| Crystal | Space group | Theory | Volume [A^3/atom] |
|---|---|---|---|
| NiSeS | P213 | DFT-r2SCAN | 16.8 |
| Pb3MgLi2 | P-3m1 | DFT-r2SCAN | 23.6 |
| CoNb6Ge | Pm-3 | DFT-r2SCAN | 16.7 |
| monoclinic InLi3Cl6 | - | r²SCAN+rVV10 | 20.5 |
| Cs3KAu4 | Im-3m | r²SCAN+rVV10 | 35.2 |
| RhCuRb2Br6 | I4/m | r²SCAN+rVV10 | 27.1 |
| HfNI | R-3m | r²SCAN+D4 | 20.9 |
| AuHgAgS2 | C2/c | r²SCAN+rVV10 | 22.8 |